At the PBE0-D3(BJ)//ωB97X-D3(BJ) level, the gas-phase dissociative ionization e⁻ + B(SiMe3)Cl2 → B(SiMe3)Cl⁺ + Cl + 2 e⁻ (remark: not checked against measurements) shows a thermochemical threshold at 0 K of 11.42 eV.
According to r²SCAN+rVV10//rev-vdW-DF2, Ir2Al9 (#14) has a harmonic formation enthalpy at 298 K of -0.529 eV per atom.
According to transition-state theory on optB88-vdW//r²SCAN+rVV10, the reaction Hf(NMe2)4 → C8H23HfN4* + H* (by C-H scission; Hf(NMe2)4 = tetrakis(dimethylamido)hafnium) at a full inhibitor layer of benzotriazole (bound by benzotriazole → C6H5N3*; 2.0 per nm²), less one molecule per cell, on bare (110) face of tungsten (in-plane cell area 1.48 nm², pressure of the gas 10 Pa) (remark: not checked against measurements; with estimated vibrations) has an Arrhenius activation energy E_a with the adsorbed state as initial state, T = 250 °C of 0.54 eV, a log k (base 10, k in s⁻¹) for the surface reaction from the adsorbed state at 250 °C of 7.9, a log10 of the backward rate constant (s⁻¹) at 250 °C of 1.5 and a log10 of the reactive sticking probability at 250 °C of 0.0.
At the B3LYP-D4/C-PCM level, the first transition state in the aqueous oxidation of the Si-Ge bond of Si(GeH3)3-GeH3 (a cluster model of SiGe) by H2O2 (3 further explicit waters, etchant at 1 mol/L, multistep oxidation; at this point: Si-O forms and 2 H transfers) shows a Si(central)–Ge(leaving) bond length of 2.396 Å, an imaginary frequency magnitude of 425 1/cm, an incipient Si–O bond length of 2.029 Å and an angle between the forming bond and the leaving-group bond of 90 °.
According to r²SCAN on r²SCAN+rVV10 geometries, a Cl atom (in Cl3Hf; bonded to Hf; Cl-Hf 2.33 Å) of the adsorbed product of the step Si-H* + HfCl4 → Si-HfCl3* + HCl on 4H-SiC(0001), with one H on each top Si atom (coverage 1.02 per nm²) (remark: the product may have lower forms) has a Cl Bader charge (ground state) of -0.60 e, a Bader charge of Cl with the core hole (hole charge included) of 0.08 e and an extra electrons in the adsorbate's Bader volumes with the core hole relative to the ground state (overestimate of charge transfer) of 0.29.
At the ωB97X-D3(BJ) level, gaseous RuCl3(OH)⁺ (doublet, cation of: trichloro(hydroxo)ruthenium) shows a widest angle at ruthenium between Ru–Cl and Ru–O bonds of 113 °.
According to PBEsol, a (001) superlattice of rutile TiO2 and SnO2 (3 and 1 cation planes in turn, stress-free, space group Imma, the ideal rutile cell's axes a ≤ b, single domain at 0 K and fixed strain) (remark: the same calculation in r2SCAN+rVV10 missed its lab check; undoped rutile TiO2 comes out much too soft) has an out-of-plane dielectric constant between fields of ±1 MV/cm of 160, an induced polarization P_ind (1 MV/cm, E ⊥ layers) of 14.05 μC/cm2 and an energy stored per unit volume at 1 MV/cm along the layer normal of 6.42 J/cm³.
At the HSE06 on r²SCAN+rVV10 geometries level, V_O point defect at the 180° DW on (010) in o-Hf0.5Zr0.5O2 (Pca2_1) (Pbca-like wall with tetragonal mode reversed and polar layers in registry, layered cation order along c, q = 0, defect at (0.25, 0.75, 0.25) in the nonpolar parent cell, 3-fold coordinated O site, one defect per 53 Å² of wall, wall motion with O passing through the cation plane) (remark: not checked against measurements) shows a domain-wall step barrier through the defect, easier direction of 0.780 eV, a ΔE‡ of the domain-wall step through the defect, harder direction of 0.838 eV, an overall DW propagation barrier across the defect site (easier direction) of 0.893 eV, an overall DW propagation barrier across the defect site (harder direction) of 0.904 eV and a pristine-wall migration barrier for the same area of wall of 0.849 eV.
At the ωB97M-V/SMD//B3LYP-D4 with 12 explicit outer waters and a learned potential's vibrations level, the aqueous conversion of [In(C4H5NO4)(H2O)3]⁺ (octahedral, singlet, ligand bound by 1 amine N and 2 carboxyl O) to [In(C4H6NO4)(OH)(H2O)4]⁺ (octahedral, singlet, ligand bound by 1 carboxyl O, protonated at amine N) (balanced by liquid water; ligand, in any protonation state: L-aspartate) (remark: not checked against measurements; unsure by about 10 kJ/mol) shows a standard Gibbs free energy change at 25 °C of 16.0 kJ mol⁻¹.
According to ωB97X-D3(BJ), gaseous Pd(hfac)⁻ (singlet, anion of: (hexafluoroacetylacetonato)palladium) has a minimum Pd–O distance between central atom and ligand of 2.401 Å, a longest Pd–O distance from the central atom to a ligand of 2.414 Å and a θ(O–Pd–O) of 76 °.
At the CCSD(T)//ωB97X-D3(BJ) level, the ligand-exchange pathway from InCl3 + Si2H6 to InHCl2 + SiH3SiH2Cl in the gas phase (remark: not checked against measurements; its basis overbinds saddles with such heavy atoms, so the barrier is probably too low) shows an activation enthalpy at 298 K relative to the separated reactants on the singlet surface of 68.1 kJ mol⁻¹.
At the ωB97M-V/SMD//B3LYP-D4 level, the second transition state in the aqueous cleavage of the Si-O bond of Si(OH)-O at a corner of the prism Si6O9, on the edge between its two triangles, whose other corners bear H (a cluster model of SiO2) by water (3 further explicit waters, in pure water, associative path; at this point: 2 H transfers) shows a Si(central)–O(leaving) Wiberg index of 0.62, a net atomic charge of the silicon centre from intrinsic atomic orbitals of 1.87 e and an intrinsic atomic orbital (IAO) charge of the departing oxygen of -1.01 e.